First-principles data

compound; case; theory; remark; Maxwellian EII rate coefficient at kT_e = 2 eV [m³/s]; Maxwellian EII rate coefficient at kT_e = 3 eV [m³/s]; Maxwellian EII rate coefficient at kT_e = 5 eV [m³/s]; Maxwellian EII rate coefficient at kT_e = 10 eV [m³/s]
gaseous Li(Me-amd); name: (N,N'-dimethylacetamidinato)lithium; binary-encounter-Bethe (BEB) theory on Hartree-Fock orbitals with an ωB97M-V threshold; not checked against measurements; 1.1e-15; 5.6e-15; 2.8e-14; 1.2e-13
gaseous GeClI2; name: chlorodiiodogermyl radical; binary-encounter-Bethe (BEB) theory on Hartree-Fock orbitals with an ωB97M-V threshold; not checked against measurements; 6.9e-16; 5.2e-15; 3.1e-14; 1.4e-13
gaseous AlH3(CO); name: carbonyltrihydridoaluminium; binary-encounter-Bethe (BEB) theory on Hartree-Fock orbitals with an ωB97M-V threshold; not checked against measurements; 2.1e-16; 1.8e-15; 1.1e-14; 5.4e-14
gaseous Fe(CO)3(CNMe); name: tricarbonyl(methyl isocyanide)iron; binary-encounter-Bethe (BEB) theory on Hartree-Fock orbitals with an ωB97M-V threshold; "not checked against measurements; Hartree-Fock's electronic state may differ from DFT's; a ground state's spin is unsure"; 7.8e-16; 3.8e-15; 1.9e-14; 9.5e-14